First-principles data

Formula	Space group	Method	net magnetic moment μ [Bohr magnetons per atom]
Fe2 Ga3 Mn4	P-3m1	DFT (r2SCAN)	2.10